Computed values

amorphous In-Ga-O with In:Ga = 2:1, In atom (bonded to 6 O; 3.31 Å from the defect) at an O vacancy holding one H (charge +1; as H on metal; the missing O was bonded to 1 In and 2 Ga; nearest metals Ga at 1.8 Å, Ga at 2.0 Å, In at 2.6 Å, In at 3.3 Å and In at 3.3 Å)
functional: HSE06 on r²SCAN geometries
remark: such values missed their lab check, which had only other elements; a learned potential made the glass
¹¹⁵In C_Q: 125 MHz

amorphous In-Zn oxide (In:Zn = 5:1), In atom (bonded to 6 O; 3.58 Å from the defect) at interstitial H (charge -1; as H on metal; nearest metals In at 1.8 Å, In at 2.3 Å, In at 2.4 Å, In at 3.6 Å and In at 3.7 Å)
functional: LAK on r²SCAN geometries
remark: such values missed their lab check, which had only other elements; a learned potential made the glass; usually not the lowest form at this charge; includes a lasting rearrangement of the glass
¹¹⁵In C_Q: -156 MHz